Computed values

When PbCdSn2Te2Se2 (Pmmm) is calculated with PBEsol (remark: doubtful: the cell and its end members may not have kept one structure), the energy of mixing from PbCdSn2Se4 and PbCdSn2Te4 in the Pmmm structure is 40.66 meV/atom.